{"compound": "α-quartz SiO2(0001) with 9.7 geminal silanols per nm²", "system": "etch step (*O)2Si(OH)2 + HF(g) + NH3(g) → (*O)2SiF(OH) + H2O(g) + NH3(g) (HF replacing OH, with NH3 as the proton's relay), 1.44 nm² cell", "method": "r²SCAN+rVV10", "remark": "this method missed its lab check on barriers; a barrierless path may exist; a higher saddle may lie on the way; the saddle covers only a later part of the step; the saddle covers only part of the step; the saddle may be that of another motion", "Ea,rev (from the adsorbed products) [eV]": 0.28}